DFT results

Cu₂HfSe₃ in P2₁/m, No. 11 by r2SCAN+D3(BJ) => calculated energy gap 0.58 eV
Nb₂WMoSe₈ in P3m1, No. 156, neutral vacancy on the Se sublattice (VSe) (site 7 of 8), 36-atom supercell, referenced to the pure elements by PET-OMat-S (machine-learned potential) (remark: doubtful: it includes the strain energy of another functional's geometry) => ΔE_f 2.62 eV
Pd₃Au₈ in C2/m, No. 12, neutral vacancy on the Pd sublattice (VPd) (next to 11 Au and 1 Pd), cell size N_atoms = 33 by r2SCAN+D3(BJ)-ATM => DOS within ~0.4 eV of E_F 0.300 states/eV per atom
D022 VPt₃ in I4/mmm, No. 139, substitutional Au on the Pt site (Au_Pt) (site 1 of 2), 1 of 24 replaced by PBEsol+DMFT => maximum long-time d-shell magnetic moment in the paramagnetic phase 0.756 Bohr magnetons, maximum equal-time d-shell moment 2.013 Bohr magnetons
ordered Sn₀.₂₅Si₀.₂₅Ge₀.₅ in P1, No. 1, neutral Si-on-Ge antisite defect (SiGe) (site 6 of 8), cell size N_atoms = 32 by DFT-PBEsol => calculated HOMO-LUMO gap 0.042 eV
Cd₂Zn₄S₃Se₃ in P3m1, No. 156 by DFT (r2SCAN) => unit cell dimension a 3.992 Å, c lattice constant 19.97 Å
alpha-silicon nitride in P31c, No. 159 by hybrid DFT (HSE06) => unit cell dimension a 7.747 Å, c lattice constant 5.615 Å [experiment: a = 7.766, c = 5.615 Å (trigonal)]
ordered BiI₀.₅Br₂.₅ in P1, No. 1 by PET-OMAD-S+D3(BJ) (machine-learned potential) => cell volume per atom 33.1 Å³/atom
SrClBr in Pm, No. 6, neutral vacancy on the Sr sublattice (VSr) (next to 4 Br and 3 Cl), cell size N_atoms = 24 by LAK => calculated widest DOS gap near the Fermi level E_F 2.466 eV, calculated HOMO-LUMO gap 2.207 eV
silver in Fm3̄m, No. 225, substitutional Ge impurity (GeAg), 1 of 27 replaced by DFT-PBEsol (remark: doubtful) => substitution energy 0.16 eV
(110)-oriented Ti₂NbPd surface in P4/mmm, No. 123, 9.0 Å thick film by SOGGA => DOS within ~0.2 eV of E_F 1.397 states/eV per atom
(101̄0)-oriented Ba₂PdSn₆ surface in P3̄m1, No. 164, 11.9 Å thick film by HSE12s (remark: doubtful: it includes the strain energy of another functional's geometry) => surface energy 0.34 J m⁻²
Y2CuAl3 in Cm, (010) surface, 4.4 Å film by DFT-PBEsol (remark: doubtful) => DOS within ~0.2 eV of E_F 0.847 states/eV per atom
SrAl2Ge2 in Fmmm by SOGGA11 => DOS within ~0.4 eV of E_F 0.218 states/eV per atom
Zn₁₅CdS₁₀Te₆ in P3m1, No. 156, pair in the middle configuration by hybrid DFT (HSE06) => calculated widest DOS gap near the Fermi level E_F 1.115 eV, calculated HOMO-LUMO gap 1.115 eV, pair interaction energy E_int (negative values indicate attraction) -0.037 eV
tin sesquisulfide in P2₁/m, No. 11, two-dimensional structure, 2-layer stack by rVV10 => cleaving energy 0.46 J m⁻²
(112̄0)-oriented Y₂SiSe surface in R3̄m, No. 166, 10.1 Å thick film by DFT-PBEsol => DOS within ~0.2 eV of E_F 0.607 states/eV per atom
MnCo₂Pt₅ in Fmm2, No. 42 by MGGAC => calculated energy gap 0.00 eV
Ag₂CdSnS₄ in I4̄2m, No. 121, substitutional Bi on the S site (BiS), 1 of 16 replaced by DFT (r2SCAN) (remark: doubtful) => total spin magnetic moment of the cell 0.333 Bohr magnetons, largest local spin magnetic moment μ_spin 0.102 Bohr magnetons
ordered HfS₁.₂Te₀.₈ in P3m1, No. 156, substitutional Se on the S site (SeS) (site 2 of 6), 1 of 18 replaced by r2SCAN+D3(BJ) (remark: doubtful: the average over energy may be far from the value at the Fermi level itself, and can even change the other way) => DOS within ~0.4 eV of E_F 0.206 states/eV per atom
LaTlI in P3̄m1, No. 164, two-dimensional structure, layer count 1 by rVV10 => cleaving energy 0.27 J m⁻²
WVS₄ in P3̄m1, No. 164, substitutional Cr on the vanadium site (Cr_V), 1 of 6 replaced by rVV10 => substitution energy 0.81 eV
NbPt9Zn2 in P4/mmm, Al substituting for Zn, 1 in 4 by PET-MAD-S 1.6 (machine-learned potential) => substitution energy -1.19 eV
Y₂ZnMnO₆ in C2/m, No. 12, substitutional Sb on the Mn site (SbMn), 1 of 4 replaced by DFT-PBEsol => total spin magnetic moment of the cell 8 Bohr magnetons, largest local spin magnetic moment μ_spin 2.260 Bohr magnetons